Experiment gives the interface of InP with CdS a valence band offset of 0.77 eV (in size, (100) face, crystalline CdS on InP(100), photoemission) and a conduction band offset of 0.3 eV (in size, (100) face, crystalline CdS on InP(100), photoemission). According to r2SCAN+rVV10 with HSE06 band edges, cubic CdS (100) on InP (100), fit 2 has a valence offset (film less substrate) of -0.592 eV and a conduction offset (film less substrate) of 0.136 eV.
According to r2SCAN+rVV10 with HSE06 band edges, SrTiO3 (110) on Ga2AsP (100) [zincblende (110)] has a valence offset (film less substrate) of -3.19 eV and a conduction offset (film less substrate) of -1.62 eV.
According to r2SCAN+rVV10 with HSE06 band edges, Pa-3 RuTe2(100) on P4/nmm ThOTe(001) has a valence offset (film less substrate) of -0.264 eV and a conduction offset (film less substrate) of -0.105 eV.
At the r2SCAN+rVV10 with HSE06 band edges level, SnSb2Te4 (0001) on InP (111)B shows a valence offset (film less substrate) of 0.0128 eV and a conduction offset (film less substrate) of -1.15 eV.
At the r2SCAN+rVV10 with HSE06 band edges level, R-3 ZnPdF6(0001) on R-3c InF3(0001) shows a valence offset (film less substrate) of 0.480 eV and a conduction offset (film less substrate) of -2.06 eV.
At the r2SCAN+rVV10 with HSE06 band edges level, R-3m Ba2PCl(01-12) on Pnma BiF3(101), fit 2 shows a valence offset (film less substrate) of 5.66 eV.
According to r2SCAN+rVV10 with HSE06 band edges, ZnV2O6 (201) on hexagonal MoTe2 (0001) has a valence offset (film less substrate) of -2.83 eV and a conduction offset (film less substrate) of -0.451 eV.
At the r2SCAN+rVV10 with HSE06 band edges level, P3121 GaPO4(0001) on R-3c Al2O3(0001) shows a valence offset (film less substrate) of -0.931 eV and a conduction offset (film less substrate) of -2.41 eV.